{"compound": "beta-silicon carbide", "system": "La substitutional on C (La_{C}), 1E20 defects/cm3 of charge +3, La relaxes away from the ideal site, phonon scattering by carriers not included", "method": "PBEsol (partly with r2SCAN force constants) + T-matrix and Boltzmann transport", "remark": "the same calculation in r2SCAN missed its lab check on dopants that give free carriers; from a small supercell, whose images affect the defect strongly", "mean phonon-defect scattering rate τ⁻¹ at 2 THz from the mass perturbation V_M alone [ns⁻¹]": 2.2, "mean phonon-defect scattering rate τ⁻¹ at 3 THz from the mass perturbation V_M alone [ns⁻¹]": 23, "mean phonon-defect scattering rate τ⁻¹ at 4 THz from the mass perturbation V_M alone [ns⁻¹]": 270, "mean phonon-defect scattering rate τ⁻¹ at 6 THz from the mass perturbation V_M alone [ns⁻¹]": 170, "mean phonon-defect scattering rate τ⁻¹ at 8 THz from the mass perturbation V_M alone [ns⁻¹]": 71, "mean phonon-defect scattering rate τ⁻¹ at 12 THz from the mass perturbation V_M alone [ns⁻¹]": 90}
{"compound": "pristine tungsten (110) substrate", "system": "F atom (bonded to 2 W of the surface) of reacted ClF3 (split into Cl (on W) and 3 × F (on W)), adsorbed at an areal density of 0.88/nm²", "method": "RPBE ΔSCF on r2SCAN+rVV10 geometries", "remark": "not checked against measurements; other products may be lower", "F 1s core-electron binding energy (CEBE) shift, with the work function of the surface without adsorbate added, vs. the mean CEBE of the inequivalent F atoms attached to Cl in an isolated ClF3 molecule [eV]": -3.83}
{"compound": "Ir(111) with a terrace O density of 1.0 per nm²", "system": "etch step *Ir + *O → IrO(g) (the Ir is an adatom, and takes O from the terrace), surface unit cell of 1.02 nm²", "method": "RPBE//r2SCAN+rVV10", "remark": "not checked against measurements; its electronic state is in doubt; the open-shell product is less sure", "energy change of reaction through to fully separated products [eV]": 3.50}
{"compound": "the reaction CH2NH2* → CHNH2* + H* on Al-terminated Al3Ta(110)", "method": "RPBE//rev-vdW-DF2", "remark": "not checked against measurements", "reaction energy with each species adsorbed separately [eV]": 1.28}
{"compound": "gaseous MoO2Cl2(NMe3)", "system": "name: dichlorodioxo(trimethylamine)molybdenum", "method": "ωB97X-D3(BJ)", "centre-to-ligand Mo–O distance [Å]": 1.669, "shortest distance from the central molybdenum atom to a ligand chlorine atom [Å]": 2.285, "longest Mo(center)–Cl(ligand) distance [Å]": 2.327, "distance between Mo and N [Å]": 2.338, "Cl–Mo–Cl angle [degrees]": 90, "smallest ∠(Cl–Mo–N) [degrees]": 81}
{"compound": "wurtzite GaN:Be (12.5% of cation sites) with compensating N vacancies (4.17% of N sites)", "system": "fully relaxed Ga42Be6N46 supercell, one special quasi-random structure", "method": "LDA", "remark": "the same calculation in r2SCAN+rVV10 missed its lab check", "ion-clamped dielectric constant perpendicular to c": 5.63, "ε_zz^∞ (z ∥ c)": 5.76}
{"compound": "gaseous RuCpH(CO)", "system": "name: carbonyl(cyclopentadienyl)hydridoruthenium", "method": "ωB97X-D3(BJ)", "Hirshfeld charge q(Ru) [e]": 0.28, "q_Hirshfeld(Cp) [e]": -0.04, "partial charge (Hirshfeld) of the lone H on central Ru [e]": -0.13, "Hirshfeld charge on the CO ligand [e]": -0.11}
{"compound": "diamond cubic silicon", "space_group": "No. 227", "system": "interstitial Hf atom (Hf_{i}), charge 0, spin 1, about C3v symmetry, nucleus: Si with 4 Si at 2.34 to 2.46 Å and 1 Hf at 2.77 Å, 2.77 Å from the atom with the most spin, mean of 3 alike", "method": "PBEsol on HSE06 geometries", "remark": "the ground state is unsure; sensitive to the k-mesh", "Voronoi atomic spin population ρ [electrons]": 0.099}
{"compound": "aqueous acidic Si–N hydrolysis in a silicon nitride cluster model (ring Si(NH2)2NH(SiH2NH)2, site Si(NH2)2-NH, acid H3O⁺)", "system": "microsolvated by 3 extra waters, 1 mol/L etchant, associative route", "method": "LC-ωPBE-D3(BJ)/SMD//B3LYP-D4", "remark": "this method missed its lab check", "Gibbs energy change ΔG for forming the prereaction complex from the separated reactants at 25 °C [kJ/mol]": -24.3, "activation free energy from the separated reactants to the first transition state (Si–O bond formation) at 25 °C [kJ/mol]": 5.8, "free energy of intermediate 1 (adduct) at 25 °C with respect to the separated reactants [kJ/mol]": -11.9, "Gibbs free energy change from the isolated reactants to the second transition state (involving 2 H transfers) at 25 °C [kJ/mol]": 9.6, "relative Gibbs energy of the adduct INT2 (25 °C, separated reactants as zero) [kJ/mol]": -17.1, "ΔG(separated reactants → TS3) at 25 °C with 2 H transfers in TS3 [kJ/mol]": 6.2}
{"compound": "a single Mo adatom on diamond(111), with one H on each top C atom", "method": "transition-state theory on rev-vdW-DF2", "remark": "the same calculation in r2SCAN+rVV10 missed its lab check on barriers; the adatom is metastable, as it's lower once it enters or rearranges the surface; it has partly or wholly broken a bond of the surface; the prefactor is assumed, and may be tenfold off", "site-to-site jump frequency per path along the easiest direction at 25 °C [s⁻¹]": 4.2e-18, "site-to-site jump frequency per path along the easiest direction at 100 °C [s⁻¹]": 6.1e-12, "site-to-site jump frequency per path along the easiest direction at 250 °C [s⁻¹]": 6.9e-05, "site-to-site jump frequency per path along the easiest direction at 400 °C [s⁻¹]": 0.61}
{"compound": "RuAl", "space_group": "Pm-3m", "system": "Al vacancy", "method": "PBEsol", "remark": "the same calculation in r2SCAN missed its lab check on diffusion in compounds; its lowest form is Ru vacancy plus Ru on Al's site; uses lower magnetic states in which it wasn't relaxed", "migration energy [eV]": 2.76, "activation energy for diffusion (formation + migration), stoichiometric crystal at 300 °C [eV]": 5.31, "E_sp − E_unrec, saddle point minus unreconstructed defect [eV]": 1.88}
{"compound": "h-boron nitride", "space_group": "No. 194", "system": "Mn substitutional on B (Mn_{B})", "method": "r2SCAN+rVV10", "d_NN(Mn–N) at q = -2 [Å]": 1.95, "Mn displacement from the ideal lattice site, charge state -2 [Å]": 1.17}
{"compound": "B-Ta2O5", "space_group": "C2/c", "system": "interstitial P", "method": "r2SCAN with HSE06 band edges", "remark": "a lower state may be missing; an unsure finite-size correction; the host's gap is unsure", "(3+/5+) thermodynamic transition level above the valence band edge [eV]": 3.14, "(3+/5+) thermodynamic transition level below the conduction band edge [eV]": 1.60}
{"compound": "low-density non-crystalline InGaZnO4 (mass density 4.75 g/cm³)", "system": "O atom (bonded to 4 In; 3.47 Å from the defect) at interstitial H (charge -1; as a hydroxyl; nearest metals Ga at 2.5 Å, Zn at 2.7 Å, In at 2.8 Å, In at 3.1 Å and In at 3.1 Å)", "method": "LAK on r2SCAN geometries", "remark": "such values missed their lab check; a learned potential made the glass; metals trap two of the electrons, and in HSE06 such forms are almost never as stable as charge +1; includes a lasting rearrangement of the glass; the sign means little, as η is near 1", "¹⁷O quadrupole coupling constant (C_Q) [MHz]": 2.03}
{"compound": "removal of N2 from gaseous W(CO)4(N2) to leave W(CO)4", "method": "ωB97M-V//ωB97X-D3(BJ)", "remark": "not checked against measurements", "bond dissociation energy at 0 K [eV]": 0.95}
{"compound": "gas-phase dissociative electron attachment e⁻ + Hdmamp → CH2NMe2 + (CH3)2COH⁻", "system": "parent molecule: 1-dimethylamino-2-methyl-2-propanol", "method": "r2SCAN-D4//ωB97X-D3(BJ)", "remark": "not checked against measurements", "thermochemical reaction threshold ΔE(0 K) [eV]": 3.01}